Computed values

compound	space group	theory	result
Cu$_3$Si$_2$	R-3m	r2SCAN	average partial charge on copper by Bader partitioning -0.04 e; average partial charge on silicon by Bader partitioning 0.06 e
InPt$_2$Ba$_3$	P2$_1$/c	r2SCAN	average partial charge on barium by Bader partitioning 1.15 e; average partial charge on platinum by Bader partitioning -1.65 e; average partial charge on indium by Bader partitioning -0.13 e
Sr2PdZn6	P-3m1	r2SCAN	average partial charge on strontium by Bader partitioning 1.32 e; average partial charge on palladium by Bader partitioning -1.04 e; average partial charge on zinc by Bader partitioning -0.27 e
C$_{16}$H$_{13}$FO$_3$S	P-1	r²SCAN+rVV10	average partial charge on carbon by Bader partitioning 0.06 e; average partial charge on hydrogen by Bader partitioning 0.07 e; average partial charge on oxygen by Bader partitioning -1.30 e; average partial charge on sulfur by Bader partitioning 2.71 e; average partial charge on fluorine by Bader partitioning -0.69 e
BaMg2PdZn	P4/mmm	r2SCAN	average partial charge on barium by Bader partitioning 1.04 e; average partial charge on magnesium by Bader partitioning 1.15 e; average partial charge on palladium by Bader partitioning -3.09 e; average partial charge on zinc by Bader partitioning -0.25 e
Sn$_2$GaV$_5$	I4/mcm	r2SCAN	average partial charge on vanadium by Bader partitioning 0.64 e; average partial charge on gallium by Bader partitioning -0.92 e; average partial charge on tin by Bader partitioning -1.13 e
HfZr3Sn2	P-4m2	r2SCAN	average partial charge on hafnium by Bader partitioning 0.47 e; average partial charge on zirconium by Bader partitioning 1.06 e; average partial charge on tin by Bader partitioning -1.83 e
HfIrPdGa	F-43m	r2SCAN	average partial charge on hafnium by Bader partitioning 1.81 e; average partial charge on iridium by Bader partitioning -1.55 e; average partial charge on palladium by Bader partitioning -0.70 e; average partial charge on gallium by Bader partitioning 0.44 e
GaCu$_6$	R-3	r2SCAN	average partial charge on copper by Bader partitioning -0.03 e; average partial charge on gallium by Bader partitioning 0.17 e
Ni$_5$SbP	P4/mmm	r2SCAN	average partial charge on nickel by Bader partitioning 0.03 e; average partial charge on antimony by Bader partitioning 0.24 e; average partial charge on phosphorus by Bader partitioning -0.37 e
V2Co2Rh	P4/mbm	r2SCAN	average partial charge on vanadium by Bader partitioning 1.11 e; average partial charge on cobalt by Bader partitioning -0.76 e; average partial charge on rhodium by Bader partitioning -0.70 e
VNi6Ir2	C2/m	r2SCAN	average partial charge on vanadium by Bader partitioning 1.28 e; average partial charge on nickel by Bader partitioning 0.02 e; average partial charge on iridium by Bader partitioning -0.70 e